Computed values

Crystal; Symmetry; System; Method; Remark; Result
diamond cubic Si; Fd-3m; Au on Si's site next to interstitial Li, charge +1, spin 3/2, about C3v symmetry, nucleus: Si with 3 Si at 2.35 to 2.38 Å, 1 Au at 2.47 Å and 1 Li at 2.77 Å, 2.47 Å from the atom with the most spin, mean of 3 alike; DD-PBE0 on HSE06 geometries; "the ground state is unsure; the isotropic part lacks core polarization"; "isotropic ²⁹Si hyperfine coupling a -25.4 MHz; axial ²⁹Si hyperfine coupling b (A∥ = a + 2b) -9.27 MHz"
Ta3B4; Immm; -; r2SCAN + Boltzmann transport; this method missed its lab check; "electron mean free path at 295 K, as ρλ over the phonon-limited resistivity (along a) 11.6 nm; electron mean free path at 295 K, as ρλ over the phonon-limited resistivity (along b) 10.8 nm; electron mean free path at 295 K, as ρλ over the phonon-limited resistivity (along c) 11.4 nm; current-weighted electron mean free path at 295 K (along a) 12.2 nm; current-weighted electron mean free path at 295 K (along b) 11.7 nm; current-weighted electron mean free path at 295 K (along c) 12.1 nm"
B in an interstitial site at the Si-terminated CoSi2(111)–Ti(0001) coincidence boundary; -; one solute atom per 0.86 nm², matched at 7:12 surface cells, rotated by 10.9°, Ti strained by -2.2% and -2.2%; DFT-PBEsol; "not checked against measurements; an idealized interface, with no sites tried inside the Ti; the partner has distorted; it's nearly two separate defects in one place; the interface was relaxed in a higher electronic state"; segregation energy from its most stable form, which pushes one Co off its site into an interstice, in bulk CoSi2 (negative if bound) (most stable site) -1.75 eV
AlOs; Pm-3m; Mo dopant on an Os site (MoOs), rich limits set by the pure elements or spontaneous vacancies, ignoring other compounds; DFT-r2SCAN; not checked against measurements; "solution energy (Os-rich, Mo from bulk Mo) 0.89 eV; solution energy (Al-rich, Mo from bulk Mo) 0.01 eV"